Calculated properties

the reaction CoCp(CO)2* → CoCp(CO)* + CO* on Si-terminated CoSi2(111) precovered with 2.0 (Cp) per nm², 1.49 nm² cell by rev-vdW-DF2 (remark: the layer rearranges into a higher form than its reference, and a lower one may exist; the search may have missed a lower arrangement of the layer) → dTS(Co-C), breaking bond 3.06 Å, absolute value of the transition-state imaginary frequency, frozen slab 42 1/cm, transition-state net Bader charge of the adsorbate -0.58 e, ZPE difference between transition state and initial state -0.03 eV
α-AlF3(01-12) at the hexacoordinated surface site, ligand transfer F* + Sn(acac)2 → acac* + SnF(acac), which hands acac to a top Al atom (originally bonded to 6 F), cell area 1.92 nm² by rev-vdW-DF2//r2SCAN+rVV10 (remark: r2SCAN+rVV10 missed its lab check on barriers; a lower path may exist; the product has a lower form; the saddle may be that of another motion) → overall activation barrier including product desorption (maximum energy increase from any state to a subsequent one) 2.42 eV
alpha-Al2O3 [R-3c], interstitial Pt, charge -1, spin 1/2, about C1 symmetry by DFT-HSE06 (remark: this charge is never the stable one) → total spin population on the Al atoms 0.21 electrons, total spin population on the O atoms 0.57 electrons, total spin population on the Pt atoms 0.22 electrons
unpassivated Ag(111) surface, reaction WCl5 → WCl4* + Cl* (dissociative adsorption), surface supercell of 1.15 nm² by r2SCAN+rVV10 → transition-state interatomic distance of the W–Cl bond broken in the reaction 3.42 Å, lower bound on the TS imaginary frequency 77 1/cm
amorphous Al2O3 on an amorphous In3GaZn2O8 substrate, O vacancy with added 2 H (charge +4; 6.8 Å into the amorphous In3GaZn2O8 from the interface; nearest its centre are O at 1.4 Å, In at 2.0 Å and In at 2.0 Å) in a stack by PBEsol on HSE06 geometries (remark: atoms' shifts narrowly missed their lab check; one small model of the interface; includes a wider rearrangement of the stack; an unsure alignment; the passivant doesn't stay bonded at the defect; the defect has rebonded away from its first site) → initial-state O 1s XPS shift produced by the defect at a single atomic site 2.6 Å from its center 0.84 eV, initial-state In 3d XPS shift produced by the defect at a single atomic site 2.9 Å from its center 0.89 eV, initial-state O 1s XPS shift produced by the defect at a single atomic site 2.9 Å from its center 1.30 eV, initial-state Zn 2p XPS shift produced by the defect at a single atomic site 3.2 Å from its center 0.73 eV, initial-state O 1s XPS shift produced by the defect at a single atomic site 3.6 Å from its center 0.76 eV, initial-state In 3d XPS shift produced by the defect at a single atomic site 3.6 Å from its center 0.35 eV
beta-Ga2O3, S_O-O_i complex, charge 0, at a 3-fold site of O, Cs symmetry, local vibrational mode: the only one, shared by the defect's O and S by DFT-r2SCAN (remark: its lab check passed, but had no case like this) → harmonic vibrational frequency 1039 1/cm, harmonic frequency with ³⁴S substituted for the defect's ³²S 1032 1/cm, ¹⁸O-labelled mode wavenumber in the harmonic approximation (label replacing the ¹⁶O of the defect) 999 1/cm
Ge vacancy (V_Ge) near the interface of a coherent Si0.5Ge0.5 film on Si(001), at a depth of 7.7 Å in the Si0.5Ge0.5 from interface 1, with 3 Ge + 1 Si as nearest neighbors by HISS (remark: one site in one model; a nearby site is lower; a lower state of another sort isn't counted; the defect moves or rebonds away from this site; the same calculation in HSE06 missed its lab check) → effective U for charge state -1 0.26 eV
GaN, Be_Ga-F_N complex, lowest-energy configuration for each charge state by DD-r2SCAN (remark: not checked against measurements) → min eig(Pij), elastic dipole tensor, q = -1, EF − E_VBM = 0 (positive for expansion) -13.8 eV, elastic dipole tensor, middle principal component, q = -1, EF at VBM, positive if the defect expands the lattice -1.4 eV, largest principal value of the elastic dipole tensor in charge state -1 with the Fermi level at the VBM (positive for lattice expansion) 7.3 eV
scission of the Si-N bond of Si(OH)3-NHSiH3 (a Si3N4 model cluster) by OH⁻ in aqueous solution, associative attack at 1 molar etchant, with 2 more water molecules included explicitly by DLPNO-CCSD(T)/CBS//B3LYP-D4 plus ωB97M-V/SMD solvation (remark: this method missed its lab check; the change with temperature is unreliable; ωB97M-V's Si-N barriers are far below those from measured etch rates) → log10 of the per-bond transition state theory rate in s⁻¹ at 80 °C in 1 M etchant 4.2
TS2 for cleavage of the Si–O bond of the SiO2 model cluster Si(OSiH3)(OH)2-OSiH3 by H3PO4 in water, no further explicit waters, etchant at 1 mol/L, associative path; at this point: Si-O breaks by B3LYP-D4/C-PCM → interatomic distance r(Si-O) for the bond to the departing group 2.227 Å, modulus of the imaginary frequency ωi 74 1/cm
monoclinic HfO2, Zr_Hf-O_i complex, charge +1, spin 1/2, about C1 symmetry, nucleus: Hf with 8 O at 2.04 to 2.78 Å, 2.78 Å from the atom with the most spin by DFT-HSE06 (remark: this charge is never the stable one; the isotropic part lacks core polarization) → isotropic hyperfine coupling constant of ¹⁷⁷Hf 4.61 MHz, dipolar ¹⁷⁷Hf hyperfine coupling constant T (A∥ = a_iso + 2T) 1.77 MHz
InP (110) surface, otherwise clean, reaction Cl* + H* → HCl(g) (recombinative desorption) at two top atoms that face each other across a trough (In-Cl and P-H), surface supercell of 1.47 nm² by HSE06-D3(BJ)//r2SCAN+rVV10 (remark: not checked against measurements) → energy change of reaction, final state = separated products 1.40 eV, reaction energy with products still adsorbed 1.01 eV, E_des (product) 0.38 eV